PbMnWO<sub>6</sub> (P312), up-up-down-down spin configuration; HSE12s; calculated band gap 1.93 eV
monoclinic benzene (C<sub>6</sub>H<sub>6</sub>) (P2<sub>1</sub>/c), +1.5% biaxial strain parallel to (001); rVV10; electron effective mass m* 1.40 mₑ
Sr<sub>2</sub>CrTaO<sub>6</sub> (I4/m); LAK (remark: not the ground state); max. atomic spin moment m<sub>s</sub> 2.787 μB
bcc tantalum metal, -0.5% biaxial strain parallel to (111); LDA; density of electronic states g(E) within roughly 0.2 eV on either side of the Fermi level 1.303 states/eV per atom; ⟨v<sub>F</sub>⟩ 6.257 10⁵ m/s; strain energy 0.809 meV atom⁻¹; average in-plane normal stress (+ tensile, − compressive) -1.534 GPa
L12 VPt<sub>3</sub>, +3% biaxial strain in (001), no Poisson relaxation; PBEsol+DMFT; calculated band gap 0.00 eV
C<sub>2</sub>H<sub>5</sub>F<sub>6</sub>N<sub>2</sub>Bi (P2<sub>1</sub>/c); LDA; E<sub>f</sub> -1.11 eV/atom
PbZn2O3 (Immm); AM05; V/N 12.5 Å³/atom
Cd<sub>2</sub>SnS<sub>3</sub> (Immm); SevenNet-l3i5 (machine-learned potential); bulk modulus 65 GPa
C<sub>21</sub>H<sub>12</sub>OTe<sub>2</sub> (P2/c); PBEsol+D3; orientationally averaged effective hole mass (harmonic average) 1.164 mₑ
BaSrMn<sub>4</sub>O<sub>8</sub> (P-31m); PBEsol+DMFT; maximum long-time d-shell magnetic moment in the paramagnetic phase 3.786 μB; largest instantaneous d-electron local moment 3.938 μB
TaFeCo<sub>4</sub> (F-43m); PBEsol+DMFT; maximum long-time d-shell magnetic moment in the paramagnetic phase 2.319 μB; largest instantaneous d-electron local moment 2.617 μB
CeNiGe (P6<sub>3</sub>/mmc); MN12-SX; absorption edge at α = 10 μm⁻¹ 0.514 eV; reflectance (589 nm) 58.54 %; n(589 nm) 3.184; k at 589 nm 3.635; n(193 nm) 1.867; k at 193 nm 2.196